Calculated properties

HSE06-D3(BJ)//r2SCAN+rVV10 run on clean germanium (111) surface with a 2×2 array of adatoms, neutral Bi atom on Ge's site, surface cell area 1.66 nm² (remark: r2SCAN+rVV10 missed its lab check) finished: segregation energy from the sixth atomic layer to an adatom's place (negative if favourable) = -1.48 eV, segregation energy from the sixth atomic layer to the top atomic layer (a site that bears an adatom) (negative if favourable) = -1.13 eV, segregation energy from the sixth atomic layer to the top atomic layer (a threefold site) (negative if favourable) = -1.38 eV, segregation energy from the sixth atomic layer to the second atomic layer (negative if favourable) = -0.72 eV, segregation energy from the sixth atomic layer to the third atomic layer (negative if favourable) = -0.40 eV